Simulation summary

Task: estimate the r2SCAN result for amorphous In13Ge31Te33Se23 (remark: a learned potential made the glass).
Answer: static relative permittivity 23.4

Task: estimate the r2SCAN result for amorphous (HfO2)0.447(ZrO2)0.436(Ta2O5)0.117 (remark: a learned potential made the glass).
Answer: static relative permittivity 20.5

Q: What does r2SCAN give for amorphous Ga30Si11Te59 (remark: a learned potential made the glass)?
A: The static relative permittivity is 12.9.

Task: estimate the r2SCAN result for amorphous (TiO2)0.5(ZrO2)0.5 (remark: a learned potential made the glass).
Answer: static relative permittivity 26.9

Task: estimate the r2SCAN result for amorphous Ge6Si6As31Se57 (remark: a learned potential made the glass).
Answer: static relative permittivity 10.1

Task: estimate the r2SCAN result for amorphous (SnO2)0.889(Ga2O3)0.056(In2O3)0.056 (remark: a learned potential made the glass).
Answer: static relative permittivity 13.4

Q: What does r2SCAN give for amorphous (SnO2)0.574(SiO2)0.205(MgO)0.195(Ga2O3)0.026 (remark: a learned potential made the glass)?
A: The static relative permittivity is 12.3.

Q: What does r2SCAN give for amorphous (SiO2)0.671(Y2O3)0.22(CaO)0.11 (remark: a learned potential made the glass)?
A: The static relative permittivity is 10.5.

Task: estimate the r2SCAN result for amorphous (In2O3)0.389(SnO2)0.611 (remark: a learned potential made the glass).
Answer: static relative permittivity 15.1

Q: What does r2SCAN give for amorphous (SnO2)0.456(ZnO)0.433(Ga2O3)0.111 (remark: a learned potential made the glass)?
A: The static relative permittivity is 13.8.

Q: What does r2SCAN give for non-crystalline Hf–Sc–O–N (22.3 at.% Hf, 17.5 at.% Sc, 39.2 at.% O and 21.1 at.% N) (remark: a learned potential made the glass)?
A: The static relative permittivity is 23.5.

Task: estimate the r2SCAN result for amorphous Zr0.3Si0.25Hf0.23Y0.22O1.238N0.435 (remark: a learned potential made the glass).
Answer: static relative permittivity 19.0

Q: What does r2SCAN give for amorphous Ta72Te28 oxide (remark: a learned potential made the glass)?
A: The static relative permittivity is 20.4.

Task: estimate the r2SCAN result for amorphous Ge10Se90 (at.%) (remark: a learned potential made the glass).
Answer: static relative permittivity 7.80

Q: What does r2SCAN give for amorphous In59Sn41 oxide (remark: a learned potential made the glass)?
A: The static relative permittivity is 16.0.

Task: estimate the r2SCAN result for amorphous (ZnO)0.69(MgO)0.25(SnO2)0.06 (remark: a learned potential made the glass).
Answer: static relative permittivity 11.3

Q: What does r2SCAN give for amorphous Al40Hf38Si22 oxynitride with 23% N (remark: a learned potential made the glass)?
A: The static relative permittivity is 13.1.

Task: estimate the r2SCAN result for amorphous (SiO2)0.1(TeO2)0.9 (remark: a learned potential made the glass).
Answer: static relative permittivity 23.2

Q: What does r2SCAN give for amorphous (ZnO)0.617(SnO2)0.319(Ga2O3)0.064 (remark: a learned potential made the glass)?
A: The static relative permittivity is 14.0.

Task: estimate the r2SCAN result for amorphous (Nb2O5)0.561(HfO2)0.374(Ta2O5)0.065 (remark: a learned potential made the glass).
Answer: static relative permittivity 21.6

Task: estimate the r2SCAN result for amorphous Sb33Te52Se15 (remark: a learned potential made the glass).
Answer: static relative permittivity 41.9

Task: estimate the r2SCAN result for amorphous (SrO)0.494(Ta2O5)0.235(HfO2)0.272 (remark: a learned potential made the glass).
Answer: static relative permittivity 14.2

Task: estimate the r2SCAN result for amorphous (SiO2)0.675(Al2O3)0.245(P2O5)0.079 (remark: a learned potential made the glass).
Answer: static relative permittivity 4.86

Task: estimate the r2SCAN result for amorphous Al74Y18Hf8 oxide (remark: a learned potential made the glass).
Answer: static relative permittivity 11.7

Task: estimate the r2SCAN result for amorphous (SnO2)0.883(Ga2O3)0.117 (remark: a learned potential made the glass).
Answer: static relative permittivity 13.4

Task: estimate the r2SCAN result for amorphous (HfO2)0.88(TeO2)0.12 (remark: a learned potential made the glass).
Answer: static relative permittivity 19.0

Task: estimate the r2SCAN result for amorphous (Ta2O5)0.493(HfO2)0.418(ZrO2)0.09 (remark: a learned potential made the glass).
Answer: static relative permittivity 18.6

Q: What does r2SCAN give for amorphous Si64H36 (at.%, 1.818 g/cm3) (remark: a learned potential made the glass)?
A: The static relative permittivity is 9.15.

Q: What does r2SCAN give for amorphous (In2O3)0.482(Ga2O3)0.336(ZnO)0.182 (remark: a learned potential made the glass)?
A: The static relative permittivity is 13.5.

Q: What does r2SCAN give for amorphous (HfO2)0.643(Ta2O5)0.149(SiO2)0.167(Y2O3)0.042 (remark: a learned potential made the glass)?
A: The static relative permittivity is 15.9.

Q: What does r2SCAN give for amorphous Al81Hf19 oxide (remark: a learned potential made the glass)?
A: The static relative permittivity is 10.1.

Task: estimate the r2SCAN result for amorphous Hf0.65La0.19Mg0.16O1.082N0.442 (remark: a learned potential made the glass).
Answer: static relative permittivity 21.7